Simulation summary

Crystal	Symmetry	System	Theory	Remark	Density of electronic states g(E) within roughly 0.4 eV on either side of the Fermi level [states/eV per atom]
CGa₆V₁₀	P3̄1m, no. 162	Ta-for-vanadium substitution (Ta(V)) (site 1 of 3), site fraction 1/20	DFT-PBEsol	-	0.748
SrZnF5	C2/c	-	OFR2	doubtful: the average over energy may be far from the value at the Fermi level itself, and can even change the other way	0.665